DFT results

According to HSE06, trigonal Mg6 S2 Se3 Te1 (#156) has a calculated largest E_g near the Fermi energy of 2.304 eV and a calculated electronic gap between occupied and empty levels of 2.304 eV.
According to PBEsol, a (112̄0)-oriented rhombohedral Ag surface (#166) (7.2 Å thick) (remark: doubtful: the k-mesh, or the interpolation on it, may be too coarse) has a work function φ of 4.26 eV. Experimentally, Ag (phase not stated) has a work function of 4.5 eV (W0 in W = W0 + alpha T, extrapolated to 0 K, thermionic emission).
At the PBE+rVV10L level, the (10-11) surface of GeSb2Te4 (R-3m) (7.3 Å film) shows a density of states within about 0.2 eV of the Fermi energy of 0.504 states/eV per atom.
At the PBE+D3(BJ) level, a sheet of NiNb2S5 (Cmcm) (1 layer) shows a density of states within about 0.2 eV of the Fermi energy of 0.227 states/eV per atom.
At the PET-OMat-S (machine-learned potential) level, a (101)-oriented CuAu-type MgIn surface (13.1 Å thick) shows a specific surface energy of 0.45 J/m².
At the LDA level, a (101̄1)-oriented corundum-type In₂O₃ surface (9.2 Å thick) shows a calculated band gap of 0.81 eV. Experiment gives bulk In2O3 (corundum (α), R-3c) an optical gap of 3.7 eV.
At the r2SCAN level, V_C⁰ (next to 6 Nb) in trigonal Al1 C1 Hf1 Nb1 (#164) (calculated in a cell of 32 atoms) shows an average nearest-neighbor outward relaxation at the defect site of 0.019 Å and a largest host-atom relaxation distance of 0.020 Å.
According to AM05, trigonal Co6 Ga2 Hf1 Nb1 Ta2 (#156) has a ΔH_f of -0.37 eV per atom.